crystal; space group; system; method; result
AlFe3Sc2; P63/mmc, hexagonal; -; DFT (PBEsol); "density of states within about 0.4 eV of the Fermi level 0.926 states/eV per atom; spin polarisation near the Fermi level -11.59 %; shear modulus (Hill average) 52.90 GPa; Young's modulus (Hill average) 140.2 GPa; elastic constant C11 218.3 GPa; elastic constant C12 95.96 GPa"
Cu8YMg3; Cm, monoclinic; -; DFT-LDA; density of states within about 0.4 eV of the Fermi level 0.451 states/eV per atom
Cu3Sn; P63/mmc; Ti substituting for Sn, 1 in 6; DFT (PBEsol); density of states within about 0.4 eV of the Fermi level 0.356 states/eV per atom
ZnCdGa; P4/nmm; -; DFT (PBEsol); density of states within about 0.4 eV of the Fermi level 0.341 states/eV per atom